First-principles data

compound & space group & system & functional & remark & result & measured \\
\hline
Mg2MnSe3 & C2/m, monoclinic & - & PBEsol & - & shortest distance from Mn to its first shell of neighbours 2.677 Å; longest distance from Mn to its first shell of neighbours 2.701 Å & - \\
LiPt2 & Fd-3m, cubic & - & PBE & - & formation energy -0.43 eV/atom & - \\
K2NiF4-type La2NiO4 & - & - & LDA & - & theoretical band gap 0.00 eV & band gap = 4.0 eV (K2NiF4 type) \\
Fe4CoNi & Amm2, orthorhombic & +2.25% shear, axes [010] and [100] & PBE & - & magnetic moment 2.17 μB/atom & - \\
TiMoS3 & P21/m & -0.75% biaxial strain in the (001) plane & r2SCAN & - & lattice constant a 6.091 Å; lattice constant b 3.261 Å; lattice constant c 8.771 Å; density 4.746 g/cm³; mean distance to the nearest neighbour 2.389 Å; shortest distance from Mo to its first shell of neighbours 2.340 Å & - \\
MoSe2 & - & two-dimensional crystal & rSCAN & - & ionization potential 5.62 eV & - \\
ZrMoSe4 & P2/m, monoclinic & - & rVV10 & - & density 6.007 g/cm³; mean distance to the nearest neighbour 2.633 Å; lattice constant a 6.217 Å; lattice constant b 3.592 Å; lattice constant c 6.227 Å; β of the conventional cell 90.02 ° & - \\
Cd3SSeTe & Imm2 & - & optB88-vdW & doubtful: it includes the strain energy of another functional's geometry & formation energy -0.57 eV/atom & - \\
Nb5P6 & P63/mcm, hexagonal & - & PBEsol & - & density of states within about 0.4 eV of the Fermi level 0.473 states/eV per atom & - \\
W2MoN3 & P-6m2, hexagonal & uniaxial [1-100] strain of -1% & PBEsol & - & mean transverse strain 0.244 % & - \\
Mg3ZnO4 & P4/mmm & - & PBEsol & - & density 4.445 g/cm³; mean distance to the nearest neighbour 2.102 Å; lattice constant a 2.991 Å; lattice constant c 8.447 Å; shortest distance from Zn to another atom 2.115 Å & - \\
PbTaCSn & P3m1, trigonal & - & LDA & - & density of states within about 0.4 eV of the Fermi level 0.573 states/eV per atom & - \\